DFT results

Q: What does r2SCAN give for interstitial H in amorphous InGaZnO4 (charge +1, as a hydroxyl whose O is bonded to In at 2.23 Å, In at 2.28 Å, In at 2.52 Å, with the next O 2.27 Å from H) (remark: a learned potential made the glass; this method's wavenumbers just missed their lab check)?
A: The harmonic O–H stretch wavenumber is 3620 cm⁻¹, the O-H bond length is 0.974 Å and the Bader charge of the hydrogen atom is 0.58 e.

Q: What does PBEsol on r2SCAN geometries give for a recoiling Al atom in Al2O3 (corundum structure, bonded to 6 O, 190-atom cell at 0 K, kicked along [1 -0.81 -0.19 -0.49], 39° from pointing at a bonded neighbour, on a line that passes 0.7 Å from the Al atom 3.1 Å ahead, one trajectory after a recoil of 56.3 eV) (remark: not checked against measurements)?
A: The highest potential energy of any trajectory frame, referenced to the ideal crystal is 37.30 eV.

Task: estimate the PBE0-D3(BJ)//ωB97X-D3(BJ) result for the gas-phase dissociative electron attachment e⁻ + WO2Et2 → WO2Et⁻ (rearranged) + C2H5 (remark: not checked against measurements).
Answer: thermochemical threshold at 0 K 0.21 eV

Task: estimate the optB88-vdW//rev-vdW-DF2 result for the reaction SiBrN(CH3)2* → SiN(CH3)2* + Br* on Si-terminated TiSi(210) (axes b < c < a) (remark: not checked against measurements).
Answer: ΔE_rxn (species adsorbed separately) -0.09 eV

Q: What does HSE06 (relaxed in HSE06) give for an H at an O vacancy site in amorphous In Ga oxide with In and Ga in the atomic ratio 3:1 (site average, E_F at the conduction-band edge, referenced to ½O2 and ½H2) (remark: a learned potential made the glass; not checked against measurements; some of its traps are shallow in r2SCAN, and may ionise in a larger cell)?
A: The defect formation energy, q = -1 is 4.87 eV.

Task: estimate the detailed balance with unit sticking on rev-vdW-DF2 result for Mo(110) with adsorbed MoF4 (remark: this method missed its lab check on binding energies).
Answer: desorption rate constant at 200 °C, log10(k/s⁻¹) -26.1, desorption rate constant at 300 °C, log10(k/s⁻¹) -18.2 and desorption rate constant at 400 °C, log10(k/s⁻¹) -12.7

Task: estimate the r2SCAN result for a Ga atom (neighbours O at 1.84, 1.84, 1.89 and 2.08 Å; nearest metal Ga at 2.89 Å; 2.14 Å from the defect) at an O vacancy (charge +1; the missing O was bonded to 1 In, 1 Ga and 1 Zn; nearest metals In at 2.0 Å, Ga at 2.1 Å, Zn at 2.2 Å, Ga at 3.3 Å and Ga at 3.7 Å) in amorphous oxide with a metal composition of In:Ga:Zn = 1:4:1 (remark: a learned potential made the glass; this form is never the stable one in HSE06).
Answer: spin-up minus spin-down s-electron count in the atomic PAW sphere 0.009 electrons, p component of the local spin magnetization in the PAW sphere 0.013 electrons and on-site d spin population (PAW sphere) 0.007 electrons

Q: What does r2SCAN give for cleavage on the (211) plane of NbC (Fm-3m) (a cut that shares one atomic plane's atoms between the two sides, with C outermost on one side and Nb on the other) (remark: r2SCAN probably overstates the clean faces' magnetism; this cut was chosen for its relaxed work, and a flat one may break fewer bonds)?
A: The cleavage stress σ at an opening of 1.4 Å (unrelaxed) is 31.2 GPa, the cleavage stress σ at an opening of 1.9 Å (unrelaxed) is 17.0 GPa, the cleavage stress σ at an opening of 2.6 Å (unrelaxed) is 7.14 GPa and the cleavage stress σ at an opening of 3.6 Å (unrelaxed) is 1.86 GPa.